First-principles data

CsRb5Au2C8N8 (P1)
functional: HSE06 hybrid DFT
formation energy: -0.17 eV per atom

Sc2InAlN4 (R3m)
functional: rev-vdW-DF2
formation energy: -1.34 eV per atom

Nb5Mn (Cmmm)
functional: HSE06 hybrid DFT
formation energy: 0.26 eV per atom

VHfCN (I-4m2)
functional: MACE-MPA-0 (machine-learned potential)
formation energy: -1.02 eV per atom